Calculated properties

Within r2SCAN+rVV10, C12H7CuN6O2 (space group P21) is found to have an E_above_hull of 294 meV atom⁻¹, an atomisation energy per atom of 5.29 eV per atom and a theoretical density of 1.73 g/cm³.